First-principles data

Formula	Symmetry	Method	Result
Si$_{3}$Yb	I4/mmm, #139	r2SCAN meta-GGA	elastic tensor component C$_{11}$ 166 GPa; elastic tensor component C$_{12}$ 32.9 GPa; elastic tensor component C$_{13}$ 37.2 GPa; elastic tensor component C$_{33}$ 139 GPa; elastic tensor component C$_{44}$ 67.5 GPa; elastic tensor component C$_{66}$ 55.2 GPa
Be$_{8}$Os$_{3}$Ti	P3m1, #156	r2SCAN meta-GGA	occupation n_3d per Ti atom 2.8; titanium 3d band centre (filled states only, Fermi level at zero) -2.45 eV; occupation n_5d per Os atom 6.8; osmium 5d band centre (filled states only, Fermi level at zero) -3.48 eV
Zr6RhGa	R-3	r2SCAN meta-GGA	ε″ (interband, 0.5 eV) 100; ε″ (interband, 0.75 eV) 64; ε″ (interband, 1 eV) 51; ε″ (interband, 1.25 eV) 45; ε″ (interband, 1.5 eV) 39; ε″ (interband, 2 eV) 29
Ba$_{5}$Cl$_{6}$O$_{4}$Si	C2/c, #15	r2SCAN meta-GGA	nearest-neighbour Si–O distance 1.63 angstrom; nearest-neighbour Ba–O distance 2.59 angstrom; nearest-neighbour Ba–Cl distance 3.03 angstrom